| Crystal | System | Method | Remark | E_HOMO − E_HOMO(polar Pca2_1 film), anion-aligned [eV] | ΔEC relative to the polar Pca21 film (aligned at the anions) [eV] |
|---|---|---|---|---|---|
| Pca2₁ ZrO2 with 6.25% Ge on the cation sites | lattice-matched to the polar phase's (001) plane under -3% biaxial strain, own minimum-energy orientation, cation disorder from a single Zr30Ge2O64 SQS | HSE06 on r2SCAN+rVV10 geometries | not checked against measurements | -0.11 | -0.02 |
| antipolar orthorhombic Pbca Hf0.5Zr0.5O2 with a gadolinium cation fraction of 6.25% and a compensating oxygen-vacancy concentration of 1.56% of O sites | lattice-matched to the polar phase's (001) plane under +3% biaxial strain, own minimum-energy orientation, cation disorder from a single Hf15Zr15Gd2O63 SQS | HSE06 on r2SCAN+rVV10 geometries | not checked against measurements; 4f levels left out | 0.00 | 0.22 |
| tetragonal (P42/nmc) ZrO2 with Sc on 6.25% of the cation sites and compensating vacancies on 1.56% of the O sites | clamped to the polar phase's (111) plane at +1% biaxial strain, in its own lowest orientation, one quasi-random Zr30Sc2O63 cell | HSE06 on r2SCAN+rVV10 geometries | not checked against measurements | -0.17 | 0.44 |
| orthorhombic antipolar HfO2 (space group No. 61, Pbca) containing cerium on 6.25% of its cation sites | lattice-matched to the polar phase's (001) plane under -1% biaxial strain, own minimum-energy orientation, cation disorder from a single Hf30Ce2O64 SQS | HSE06 on r2SCAN+rVV10 geometries | not checked against measurements | -0.13 | 0.00 |